* amorphous SiO2 with 4.1 OH per nm², reaction [C2H3O2]* + Ru(cymene)(chd) → [C2H3O2]Ru(cymene)* + chd (Ru(cymene)(chd) = (1,3-cyclohexadiene)(p-cymene)ruthenium) at a full inhibitor layer of acetic acid (bound by AcOH + OH* → C2H3O2* + H2O; 3.4 per nm²), less one molecule per cell,, 1.45 nm² cell: optB88-vdW//r²SCAN+rVV10 (remark: not checked against measurements; from a constrained structure, not a true saddle; one patch of a glass that a learned potential made; the slab has a lower form; the true top may be higher) apparent barrier (transition state vs. separated reactants) 1.76 eV, activation energy from the adsorbed state 2.97 eV
* clean (110) facet of W, reaction [C5H14NSi]* + TaCl5 → Cl* + [C5H14NSi]TaCl4* at a full inhibitor layer of (dimethylamino)trimethylsilane (bound by SiMe3(NMe2) → SiC5H14N* + ½ H2; 2.0 per nm²), cell footprint 1.48 nm²: optB88-vdW//r²SCAN+rVV10 (remark: not checked against measurements; an unconfirmed saddle; its electronic state is in doubt) apparent barrier (transition state vs. separated reactants) -0.01 eV, activation energy from the adsorbed state 0.82 eV
* amorphous HfO₂ surface with an OH density of 6.7 nm⁻², reaction O-H* + HfCp(NMe2)3 → O-Hf(C5H5)(NMe2)2* + HNMe2 (HfCp(NMe2)3 = (cyclopentadienyl)tris(dimethylamido)hafnium) at a full inhibitor layer of isopropanol (bound by iPrOH + OH* → C3H7O* + H2O; 5.0 per nm²), cell footprint 1.19 nm²: rev-vdW-DF2//r²SCAN+rVV10 (remark: not checked against measurements; a surface atom is drawn up, over an unknown barrier; from a constrained structure, not a true saddle; one patch of a glass that a learned potential made) apparent barrier (transition state vs. separated reactants) 5.85 eV, activation energy from the adsorbed state 6.54 eV, inhibitor-induced shift in transition-state energy (inhibited minus uninhibited surface, each at its best site) 7.25 eV
* clean (0001) facet of Ru, reaction Hf(OtBu)4 → Hf(OtBu)3* + OtBu* (Hf(OtBu)4 = tetrakis(tert-butoxo)hafnium) at a full inhibitor layer of ethanol (bound by EtOH → C2H5O* + ½ H2; 5.7 per nm²), cell footprint 1.57 nm²: rev-vdW-DF2//r²SCAN+rVV10 (remark: not checked against measurements; from a constrained structure, not a true saddle; the inhibitors move aside, over an unknown barrier) apparent barrier (transition state vs. separated reactants) 3.31 eV, activation energy from the adsorbed state 4.04 eV, inhibitor-induced shift in transition-state energy (inhibited minus uninhibited surface, each at its best site) 4.97 eV
* clean amorphous Al₂O₃, reaction O-[C4H12NSi]* + MoO2Cl2 → O-MoOCl2(O[C4H12NSi])* at a full inhibitor layer of (dimethylamino)trimethylsilane (bound by SiMe3(NMe2) → SiC4H12N* + CH3*; 0.9 per nm²), cell footprint 1.11 nm²: HSE06-D3(BJ)//r²SCAN+rVV10 (remark: not checked against measurements; an unconfirmed saddle; one patch of a glass that a learned potential made) apparent barrier (transition state vs. separated reactants) 1.06 eV, activation energy from the adsorbed state 2.68 eV
* amorphous Si₃N₄ with 4.3×10¹⁴ cm⁻² NH₂ and 4.3×10¹⁴ cm⁻² NH, reaction [C5H7O2]* + HfCp2Me2 → Me* + [C5H7O2]Hf(C5H5)2Me (HfCp2Me2 = bis(cyclopentadienyl)dimethylhafnium) at a full inhibitor layer of acetylacetone (enol) (bound by Hacac + NH2* → C5H7O2* + NH3; 3.4 per nm²), less one molecule per cell,, cell footprint 1.16 nm²: rev-vdW-DF2//r²SCAN+rVV10 (remark: not checked against measurements; from a constrained structure, not a true saddle; its edge-sharing tetrahedra may be unusually reactive; one patch of a glass that a learned potential made; the slab has a lower form) apparent barrier (transition state vs. separated reactants) 3.64 eV, activation energy from the adsorbed state 4.34 eV
* clean (111) facet of Cu, reaction AlMe2(OiPr) → AlMe(OiPr)* + Me* (AlMe2(OiPr) = isopropoxodimethylaluminium) at a full inhibitor layer of butanethiol (bound by BuSH → C4H9S* + ½ H2; 6.1 per nm²), less one molecule per cell,, cell footprint 1.48 nm²: rev-vdW-DF2//r²SCAN+rVV10 (remark: not checked against measurements) apparent barrier (transition state vs. separated reactants) 0.79 eV, activation energy from the adsorbed state 1.38 eV, inhibitor-induced shift in transition-state energy (inhibited minus uninhibited surface, each at its best site) 1.53 eV, ΔEr for forming the adsorbed products from the non-interacting reactants -0.10 eV
* clean (100) surface of TiN, reaction [C4H9S]* + Mo(NtBu)2(NMe2)2 → NMe2* + [C4H9S]Mo(NtBu)2(NMe2) (Mo(NtBu)2(NMe2)2 = bis(tert-butylimido)bis(dimethylamido)molybdenum) at a full inhibitor layer of butanethiol (bound by BuSH → C4H9S* + ½ H2; 5.6 per nm²), less one molecule per cell,, cell footprint 1.78 nm²: rev-vdW-DF2//r²SCAN+rVV10 (remark: not checked against measurements; from a constrained structure, not a true saddle; the reference layer relaxed to a lower form) apparent barrier (transition state vs. separated reactants) 5.64 eV